Computed values

A neutral Sn atom on Ga's site in clean GaN(0001)-2×2 with Ga adatoms (1.05 nm² cell) was studied in rev-vdW-DF2//r2SCAN+rVV10 (remark: r2SCAN+rVV10 missed its lab check; the polar slab has an unscreened field), where its segregation energy from the fifth atomic layer to the top atomic layer (a threefold site) (negative if favourable) equals -1.90 eV and its segregation energy from the fifth to the third atomic layer (negative if favorable) equals -0.27 eV.
Within RPBE//r2SCAN+rVV10, a neutral O atom on N's site in H-covered GaN(000-1) (H on three top atoms in four, 1.05 nm² cell) (remark: r2SCAN+rVV10 missed its lab check; its electronic state is in doubt; the polar slab has an unscreened field) is found to have a segregation energy from the fifth atomic layer to the top atomic layer (a threefold site) (negative if favourable) of -0.75 eV.